[LAK with a full core hole on r²SCAN geometries] a-InGaZnO (In:Ga:Zn = 3:2:1), O atom (of a hydroxyl; neighbours Ga at 2.02 Å (which has 5 O), In at 2.17 Å (6 O), In at 2.21 Å (6 O); H at 0.994 Å; 0.99 Å from the defect) at interstitial H (charge +1; as a hydroxyl; nearest metals Ga at 2.4 Å, Ga at 2.6 Å, Ga at 2.6 Å, In at 2.6 Å and In at 2.9 Å) (remark: such values missed their lab check; a learned potential made the glass): shift of the onset of the O K-edge absorption (relative to the same atom without the defect) = 2.27 eV, shift of the centroid of the O K-edge absorption (relative to the same atom without the defect) = 1.31 eV